Computed values

Crystal  Space group  System  Method  Magnetic moment [Bohr magnetons per atom]
tetragonal Rb3CrO8  I-42m  -  PBEsol  0.08
CuAl2O4  Fd-3m  +1% uniaxial strain along [001], other dimensions held  PBEsol  0.14